Computed values

amorphous Si2N2O with 1.7 NH2, 3.4 OH and 3.4 NH per nm², etch step (*N)(*O)2SiF + HF(g) + H2O(g) → (*N)(*O)SiF2 + *OH + H2O(g) (HF breaking the Si-O back bond, with H2O as the proton's relay), at the Si that starts bonded to F at 1.59, O at 1.62, O at 1.62 and N at 1.70 Å, whose 1.62 Å bond breaks, 1.18 nm² cell; HSE06-D3(BJ)//r2SCAN+rVV10 (remark: one patch of a glass that a learned potential made; one site of one small amorphous model; the surface is metastable, as it has a lower form); calculated electronic band gap of the thin slab prior to the step, with surface states included 5.28 eV; vacuum-aligned HOMO level of the starting slab -6.67 eV; energy of the lowest unoccupied state of the initial slab, referenced to vacuum -1.39 eV
adsorbate-free GaP(110), etch step *GaCl + Cl2(g) → *GaCl-Cl + Cl (on 1 P), where Cl is shared with Ga (Cl2 splitting its Cl-Cl bond; once the site has reacted with 1 Cl2), simulation cell of 1.25 nm²; HSE06-D3(BJ)//r2SCAN+rVV10 (remark: its k-points omit Γ, so the gap may be too wide); calculated electronic band gap of the thin slab prior to the step, with surface states included 2.27 eV; vacuum-aligned HOMO level of the starting slab -6.45 eV; energy of the lowest unoccupied state of the initial slab, referenced to vacuum -4.17 eV; calculated electronic gap of the thin slab model with surface-bound products, counting surface states 2.24 eV
(111) surface of germanium with every outermost atom terminated by a single hydrogen atom, etch step (*Ge)GeH2Cl → *GeH + GeHCl(g) (GeHCl leaving), simulation cell of 1.25 nm²; HSE06-D3(BJ)//r2SCAN+rVV10 (remark: its k-points omit Γ, so the gap may be too wide); calculated electronic band gap of the thin slab prior to the step, with surface states included 1.82 eV; vacuum-aligned HOMO level of the starting slab -5.11 eV; energy of the lowest unoccupied state of the initial slab, referenced to vacuum -3.29 eV; calculated electronic band gap of the thin slab model at the end of the step, including surface states, with any evolved gas removed 1.82 eV; highest occupied orbital energy ε_HOMO of the slab relative to E_vac (post-step, any volatile product removed) -4.87 eV; E_LUMO of the reacted slab (E_vac = 0, any gas product removed) -3.05 eV
bare Si(001) slab with 2×1 surface periodicity, reaction Si3H8(g) → SiH(SiH3)2* + H* (dissociative adsorption) at facing atoms of two dimer rows (bare Si and bare Si), in-plane supercell area of 2.36 nm²; HSE06-D3(BJ)//r2SCAN+rVV10 (remark: a state with two lone dangling bonds may have a lower, spin-polarized form; its k-points omit Γ, so the gap may be too wide); calculated E_gap (thin slab, incl. surface states, products adsorbed) 0.93 eV